Calculated properties

r2SCAN run on CaPt2Ge2(101) slab [P4/nmm, tetragonal], half a plane of Ca termination above PtGe finished: direction-averaged surface stress (tensile positive) = 1.1 N/m
r2SCAN run on HgIn(10-11) slab [R-3m, rhombohedral], half a plane of In termination above Hg finished: direction-averaged surface stress (tensile positive) = 0.3 N/m
r2SCAN run on BaIrZnGa2(001) slab [P4/mmm, tetragonal], half a plane of BaZn termination above IrGa2 finished: direction-averaged surface stress (tensile positive) = 1.6 N/m
r2SCAN run on Na2ZnS2 [Ibam], (101) surface, ending in Na over S finished: direction-averaged surface stress (tensile positive) = 0.2 N/m
r2SCAN run on ScPtZn2(010) slab [Pmmn, orthorhombic], half a plane of ScPt termination above Zn finished: direction-averaged surface stress (tensile positive) = 1.2 N/m
r2SCAN run on V3B2(100) slab [P4/mbm, tetragonal], half a plane of V termination above B finished: direction-averaged surface stress (tensile positive) = 2.6 N/m
r2SCAN+rVV10 run on Tl2Sn2S3(100) slab [C2/c, monoclinic], S termination above TlSn finished: direction-averaged surface stress (tensile positive) = 0.2 N/m
r2SCAN run on Ba4SrCa8(0001) slab [R-3m, rhombohedral], Ba termination above Ca and Ca finished: direction-averaged surface stress (tensile positive) = 0.5 N/m
r2SCAN run on Ca2InRhO6(010) slab [P2_1/c, monoclinic], O termination above O finished: direction-averaged surface stress (tensile positive) = 0.0 N/m
r2SCAN run on Sr2SnGe [P21/m], (001) surface, ending in Sr over Sn finished: direction-averaged surface stress (tensile positive) = 0.6 N/m
r2SCAN run on Ba2Au3 [Cmcm], (001) surface, ending in Ba2Au3 over Ba2Au3 finished: direction-averaged surface stress (tensile positive) = 0.5 N/m
r2SCAN run on FeWN2 [P63/mmc], (10-10) surface, ending in N over FeW finished: direction-averaged surface stress (tensile positive) = 4.7 N/m
r2SCAN run on YHg2(0001) slab [P6/mmm, hexagonal], half a plane of Hg termination above Y finished: direction-averaged surface stress (tensile positive) = 0.6 N/m
r2SCAN run on Sc2CrC3(131) slab [Pbam, orthorhombic], C termination above CrC2 finished: direction-averaged surface stress (tensile positive) = -0.3 N/m
r2SCAN run on BaMg2Pt2 [I4/mmm], (001) surface, ending in half a plane of Ba over Pt finished: direction-averaged surface stress (tensile positive) = 0.0 N/m
r2SCAN run on ScAu4(110) slab [I4/m, tetragonal], Au termination above Au and Sc finished: direction-averaged surface stress (tensile positive) = 1.7 N/m
r2SCAN run on CrPd5As [P4/mmm], (001) surface, ending in half a plane of As over 2 Pd finished: direction-averaged surface stress (tensile positive) = 1.4 N/m
r2SCAN run on HfRh4Zn3(101) slab [P4/mmm, tetragonal], half a plane of Zn termination above 2 Rh finished: direction-averaged surface stress (tensile positive) = 1.4 N/m
r2SCAN+rVV10 run on ordered Hg0.5Cd0.5Se(010) slab [Cm, monoclinic], HgCdSe2 termination above HgCdSe2 finished: direction-averaged surface stress (tensile positive) = 0.3 N/m
r2SCAN run on Ti3C2O(131) slab [C2/m, monoclinic], Ti3C2O termination above Ti3C2O finished: direction-averaged surface stress (tensile positive) = 3.4 N/m
r2SCAN+rVV10 run on C12H12Br3N2Sb(001) slab [P-1, triclinic], Br termination above 2 H finished: direction-averaged surface stress (tensile positive) = 0.1 N/m
r2SCAN+rVV10 run on Sr3ScSb3(001) slab [P2_1/c, monoclinic], Sr termination above Sb finished: direction-averaged surface stress (tensile positive) = 0.0 N/m
r2SCAN run on Cu2MnSn(100) slab [Fm-3m, cubic], half a plane of Cu termination above MnSn finished: direction-averaged surface stress (tensile positive) = 1.4 N/m
r2SCAN+rVV10 run on BaSm2S4(001) slab [Pnma, orthorhombic], S termination above S and Ba (remark: 4f levels left out) finished: direction-averaged surface stress (tensile positive) = 0.8 N/m